formula & system & functional & remark & final-state energy with products adsorbed, relative to reactants at infinite separation [eV] \\
\hline
aminated (001) facet of monoclinic HfO$_{2}$ with bridge sites occupied by NH$_{2}$ at 3.8 groups/nm² and OH at 3.8 groups/nm² & reaction N-H* + Ru(tmm)(CO)3 → N-Ru(CO)3(tmm·H)* (Ru(tmm)(CO)3 = tricarbonyl(trimethylenemethane)ruthenium), A = 1.06 nm² per cell & ωB97M-V//r2SCAN+rVV10 & not checked against measurements; the slab has a lower form & 0.09 \\